Q: What does r²SCAN give for Zr2NiAl2 (C2/c)?
A: The worst-axis resistivity scaling figure of merit ρ0 × λ is 28.6 ×10⁻¹⁶ Ω m².

Q: What does r²SCAN give for Ca2Rh5GaSi2 (P4/mbm)?
A: The worst-axis resistivity scaling figure of merit ρ0 × λ is 42.4 ×10⁻¹⁶ Ω m².